Calculated properties

compound  space group  system  method  result
Al31AgV64C32  P-6m2, No. 187  -  r²SCAN  ΔH_f -0.6 eV per atom
In5P3Te3(010) surface  Pc, No. 7  -  r2SCAN+rVV10  surface formation energy 0.4 J m-2
SnCdCu2Se3S  Cm, No. 8  Ni_i  the study of a defect (r2SCAN, against HSE06's band edges)  defect formation energy E_f (E_F at midgap, most favorable chemical potentials) 1.40 eV; interstitial formation energy at mid-gap (elemental reference) 1.21 eV
Ta15NiZn8N32  C2, No. 5  -  r2SCANh  ρ_calc 9.47 g/cm^3; E_hull (compound itself excluded from the hull) 93 meV atom⁻¹